| Compound | Symmetry | Functional | Result |
|---|---|---|---|
| Ca4Ni3(CN)2C | #12 | r2SCAN | CIELAB lightness L* 67; a* value 5; CIELAB b* (+ yellow, − blue) 2; C* (CIELAB color) 5 |
| TbAg3(CN)6·3H2O | #193 | r2SCAN+rVV10 | O NQCC (absolute value) 9.55 MHz; highest pure quadrupole resonance frequency of oxygen 2.67 MHz; principal component of the electric field gradient at the nitrogen site -7.16 ×10²¹ V/m²; ηQ(N) 0.06; N NQCC (absolute value) 3.54 MHz; highest pure quadrupole resonance frequency of nitrogen 2.71 MHz |
| rubidium potassium gold antimonide Rb3KAu2Sb2 | #6 | r2SCAN+rVV10 | hole mass mh at 10 degrees from [101] 1.5 m0; effective hole mass parallel to b 2.6 m0; hole mass mh at 6 degrees from [10−1] 3.5 m0 |
| manganese metastannate | #62 | r2SCAN+U | magnitude of ms(Mn) with SOC 4.20 μ_B |
| epsilon carbide (Fe3C) | - | r2SCAN | free-carrier plasma energy without interband screening 3.73 eV; lowest of the three principal unscreened plasma energies 3.44 eV; lowest plasmon frequency 10.67 eV; solar energy absorption of an opaque layer 43 %; fraction of daylight transmitted by a 10-nm-thick film 21 %; bandwidth of hyperbolic dispersion 0.00 eV |
| BaPtCuGa5 intermetallic | #44 | r2SCAN | 5p-projected electron count per Ba site in the occupied bands 5.9; band center ε_5p − EF of occupied Ba states -13.53 eV; 5d-projected electron count per Pt site in the occupied bands 9.0; band center ε_5d − EF of occupied Pt states -4.08 eV; 3d-projected electron count per Cu site in the occupied bands 9.7; band center ε_3d − EF of occupied Cu states -3.80 eV |
| Mg2CoPt9 intermetallic | #123 | r2SCAN | average atomic basin volume of magnesium from Bader analysis 4.9 Å³; average atomic basin volume of cobalt from Bader analysis 9.7 Å³; average atomic basin volume of platinum from Bader analysis 17.7 Å³ |
| Fr2GeS3 | #12 | r2SCAN+rVV10 | electron band mass 1.80 m0 |
| manganese zirconium bromide MnZrBr6 | #163 | r2SCAN+U+rVV10 | Zr–Br nearest-neighbor distance 2.64 Å; Mn–Br nearest-neighbor distance 2.69 Å |
| cesium praseodymium scandium selenide Cs3Pr2ScSe6 | #12 | r2SCAN+rVV10 | hole effective mass along a 0.56 m0; effective hole mass parallel to b 0.60 m0; out-of-plane hole effective mass (⊥ ab) 3.9 m0 |
| B8O | Pm | r2SCAN | C46 11.5 GPa |
| scandium palladium silicide ScPd7Si2 | #139 | r2SCAN | ε2 at 3 eV excluding the intraband (Drude) term 13; ε2 at 5 eV excluding the intraband (Drude) term 7.2 |